Simulation summary

| Crystal | Space group | System | Functional | Remark | Result |
|---|---|---|---|---|---|
| Al2V2O7 | C2/c | (001) surface, 9.7 Å film | PBEsol | - | magnetic moment per atom 0.18 μB per atom |
| Ni5Al | P-62m | - | PBEsol | - | speed of sound (shear waves, polycrystal) 3.167 km/s; Debye temperature (elastic) 479.3 K |
| Pt4Zn3Al | Fmmm | - | vdW-DF3-opt1 | - | near-Fermi-level density of states (DOS, window half-width ≈ 0.4 eV) 0.228 states/eV per atom |
| KNaGe2As2 | P3m1 | (11-20) surface, 5.7 Å film | PBEsol+D3(BJ) | doubtful: it includes the strain energy of another functional's geometry | surface energy σ 0.61 J m-2 |
| CaLa5Au6 | C2/m | neutral v_Au (next to 6 Au, 2 Ca and 6 La), supercell of 24 atoms | HSE06 | - | near-Fermi-level density of states (DOS, window half-width ≈ 0.4 eV) 0.673 states/eV per atom |
| VNi7 | Fm-3m | neutral Va_Ni (next to 12 Ni), supercell of 32 atoms | PBEsol | - | near-Fermi-level density of states (DOS, window half-width ≈ 0.4 eV) 1.326 states/eV per atom; spin polarisation in the vicinity of the Fermi level -29.09 %; total magnetic moment per cell 7.587 μB; highest spin moment of any atom 0.793 μB |
| AlB2-type manganese diboride | - | Pd_Mn, 1 of 8 replaced | PBEsol | not the ground state | substitution energy E_sub 2.94 eV |
| Co3Zn | R-3m | (11-20) facet, film 7.5 angstroms in thickness | HSE06 | - | workfunction 4.16 eV |
| Fe5Co6Ga | Immm | - | PBEsol+DMFT | - | largest local d moment surviving at long times in the paramagnet 2.488 μB; largest instantaneous d-shell moment m_inst 2.725 μB |
| SnGe6 | R-3m | - | LDA | - | near-Fermi-level density of states (DOS, window half-width ≈ 0.4 eV) 0.052 states/eV per atom |
| Y2Co3AlGe4 | P-4m2 | - | r2SCAN | doubtful: the cells may be in different spin or electronic states, so their differences needn't come from the stated change | near-Fermi-level density of states (DOS, window half-width ≈ 0.4 eV) 0.548 states/eV per atom; spin polarisation in the vicinity of the Fermi level -20.57 %; highest spin moment of any atom 1.265 μB |
| YNi4As2 | P42/mnm | neutral v_Y, 28-atom supercell, referenced to the pure elements | PBEsol | - | E_f 3.72 eV |
| LaRhNiAl2 | P4/nmm | (100) facet, film 8.5 angstroms in thickness | HSEsol | - | calculated bandgap energy 0.00 eV |
| zirconium monosulfide | P4/nmm | Na_Zr, 1 of 16 replaced | PET-OMAD-S (machine-learned potential) | - | substitution energy E_sub 0.73 eV |
| Al3B2P3As2 | R3m | - | r2SCAN | - | lattice parameter a 3.671 Å; c-axis length 45.80 Å |
| V4Ru4Ir5 | I4/m | (100) facet, film 9.7 angstroms in thickness | HSE12s | - | calculated bandgap energy 0.00 eV |
| Ir3Zn7 | C2/m | (100) facet, film 13.3 angstroms in thickness | r2SCAN | - | workfunction 4.81 eV |
| Ca2MgWN4 | Pmn21 | (010) facet, film 12.8 angstroms in thickness | HSE06 | - | E_vac − E_CBM 1.16 eV |
| BaCaSb | P4/nmm | (100) surface, 7.4 Å film | vdW-DF3-opt1 | - | workfunction 2.98 eV |
| Pb4SnSe2Te3 | Cm | (010) facet, film 6.7 angstroms in thickness | PET-OMAD-S (machine-learned potential) | - | surface energy σ 0.49 J m-2 |
| Pt2Ni3B2 | C2/m | neutral v_B, supercell of 35 atoms | r2SCAN | - | mean outward relaxation of the nearest neighbours around the defect 0.003 Å; maximum displacement of a host atom from its unrelaxed position 0.119 Å |
| CaFeO2Br | C2/m | - | r2SCAN | - | average distance from Br to its 4 nearest neighbors 3.034 Å |
| RbKZnGe | Amm2 | Ba substituting for K, 1 in 8 | PBEsol | doubtful | total magnetic moment per cell 0.250 μB; highest spin moment of any atom 0.020 μB |
| ScTiP | P4/nmm | - | PBEsol+DMFT | - | largest local d moment surviving at long times in the paramagnet 0.214 μB; largest instantaneous d-shell moment m_inst 1.650 μB; quasiparticle mass enhancement 1.134 |